| Formula | Symmetry | System | Method | Formation energy [eV per atom] | experiment |
|---|---|---|---|---|---|
| LiCa4Ag3 | Pmm2 | - | GGA-PBEsol | -0.23 | - |
| ZnInAlO₄ | Cmcm | - | r²SCANh | -2.27 | - |
| Ba₂H₃I | P3̄m1 | - | r²SCAN | -1.06 | - |
| PbCu₇Sb₈F₄₈ | Fm3̄m | - | r²SCAN | -2.19 | - |
| SrSn3Se4 | Pm | - | r²SCAN+rVV10 | -0.93 | - |
| HfCo₃Si₂ | C2/m | - | r²SCAN | -0.57 | - |
| beta-iron sesquioxide | - | - | r²SCAN | -1.63 | Fe2O3 (R-3c): formation enthalpy = -1.7042 eV/atom (298 K) |
| Zn3Ru4O12 | Im-3 | - | r²SCAN | -1.19 | - |
| LuRh₃C | Pm3̄m | - | r²SCAN | -0.58 | - |
| Gd7Ti8O26 | P1 | - | r²SCAN+U | -3.52 | - |
| Bi12GeO20 | I23 | - | HSE | -1.19 | - |
| 6H-LiBa₃Ir₂O₉ | - | - | GGA-PBEsol | -1.89 | - |
| Ca8YIn15O32 | R-3m | - | r²SCANh | -2.33 | - |
| YWN₃ | C2/c | - | r²SCAN | -1.21 | - |
| RuMo7Se16 | P1 | no spin | r²SCAN+rVV10 | -0.66 | - |
| C2N2SeS2 | Pnma | - | r²SCAN+rVV10 | 0.42 | - |
| 1144-type CsSrFe₄As₄ | - | - | r²SCAN | -0.50 | - |
| Hg₂ZnTeSe₂ | Cmc2₁ | - | r²SCAN+rVV10 | -0.36 | - |
| Ga2Sb2Te5 | P-3m1 | - | rev-vdW-DF2 | -0.10 | - |
| Sc3Rh4Si4 | Immm | - | r²SCAN | -1.09 | - |
| gallium(III) arsenide | - | - | r²SCANh | -0.48 | formation enthalpy = -71 kJ/mol, or -0.368 eV/atom (298 K) |
| Nb₁₂Al₃C₈ | P6₃/mcm | - | r²SCAN | -0.66 | - |
| NaFe₃O₅ | Cmcm | - | r²SCAN+U | -1.70 | - |
| tin(IV) selenide | I4/mcm | - | r²SCAN+rVV10 | -0.23 | SnSe2 (P-3m1): formation enthalpy = -121.34 kJ/mol |
| tetragonal bismuthyl chloride | - | - | r²SCAN | -1.42 | formation enthalpy = -87.3 kcal/mol (298 K) |
| double perovskite Sr₂ScSbO₆ | P2₁/c | - | r²SCAN | -2.96 | - |
| Fe₇Al | I4/mmm | - | r²SCAN | -0.10 | - |
| SrHfO3 | Pnma | - | HSE | -3.46 | formation enthalpy = -426.26 kcal/mol (298 K) |
| antifluorite potassium monoxide | - | - | r²SCAN | -1.17 | formation enthalpy = -86.4 kcal/mol (anti-fluorite, 298 K) |
| BaCu₂O₂ | I4₁/amd | - | r²SCANh | -1.52 | - |
| ScO | Pmmn | - | GGA-PBEsol | -2.98 | - |
| Bi₂₅VO₄₀ | C2 | - | r²SCAN | -1.36 | - |